DFT results

compound	case	method	remark	energy relative to 0.75 rock-salt MgO + 0.25 wurtzite BeO [meV per formula unit]
a (001) superlattice of rock-salt MgO and BeO	3 and 1 cation planes in turn, stress-free	r2SCAN+rVV10	not checked against measurements	300.2
rocksalt MgO with 4 Mg replaced by Be in a supercell of 16 formula units	most favorable arrangement found, no external stress	HSE06 on r2SCAN+rVV10 geometries	not checked against measurements	239.7